Computed values

Li₂CdGe (110) (Fm3̄m, cubic) by r²SCAN+D4 -> work function Φ 3.59 eV
B20 AuBe (100) by r²SCAN -> work function Φ 4.75 eV
InNbS2 (P-6m2), (0001) surface by r²SCAN -> work function Φ 3.71 eV
Mo₃Fe (321) (Pm3̄n, cubic) by PBEsol -> work function Φ 4.26 eV
LaThCo4B4 (Cmmm), (010) surface, no spin by r²SCAN -> work function Φ 2.23 eV
YFe₅P₃ (001) (Pnma, orthorhombic) by r²SCAN -> work function Φ 4.04 eV
Li₂CdSnGe (011) (Imma, orthorhombic) by r²SCAN -> work function Φ 3.55 eV
ZrMoN₂ (101̄3) (P6₃/mmc, hexagonal) by r²SCAN -> work function Φ 3.23 eV